Simulation summary

* rhombohedral Li6BiSb (space group #166): DFT (r2SCAN) effective mass of holes in the a–b plane 0.28 mₑ, mh* (∥ c) 0.55 mₑ
* monoclinic CsRbK2I4 (space group #10): r²SCAN+rVV10 conduction-band density-of-states effective mass 0.34 mₑ, conduction-band effective DOS at 300 K 5e+18 cm⁻³, energy separation to the next conduction band 0.45 eV, hole effective mass mh* 2.5 mₑ, m*_DOS,h 3.8 mₑ, effective density of states for holes at T = 300 K 1.9e+20 cm⁻³
* orthorhombic La2PdZn3 (space group #25): DFT (r2SCAN) imaginary part of the interband dielectric function at 0.5 eV 115, imaginary part of the interband dielectric function at 0.75 eV 74, imaginary part of the interband dielectric function at 1 eV 46, imaginary part of the interband dielectric function at 1.25 eV 27, imaginary part of the interband dielectric function at 1.5 eV 18, imaginary part of the interband dielectric function at 2 eV 11
* monoclinic Bi2FeF8 (space group #12): r²SCAN+U energy separation to the next valence band of the same spin 1.64 eV
* tetragonal Ag2CuPSe4 (space group #82): DFT (r2SCAN) Vzz(Cu) -1.27 ×10²¹ V/m², quadrupole asymmetry parameter for copper 0.00, Cu quadrupolar coupling constant CQ (absolute value) 6.78 MHz, highest nuclear quadrupole resonance frequency of copper 3.39 MHz, Vzz(P) 0.108 ×10²¹ V/m², quadrupole asymmetry parameter for phosphorus 0.00
* cubic Y12Co6Pd (space group #204): DFT (r2SCAN) magnetization M 0.0 μB per atom
* NpVF6 (space group Fm-3m): hybrid DFT (HSE06) calculated band gap 1.0 eV
* monoclinic Sc5HfP6 (space group #12): DFT (r2SCAN) G 77.6 GPa, modulus of elasticity in tension 189 GPa, Poisson ratio 0.21, ρ 4.39 g/cm³, bulk modulus (K) 110 GPa, universal anisotropy index (5G_V/GR + KV/KR − 6) 0.31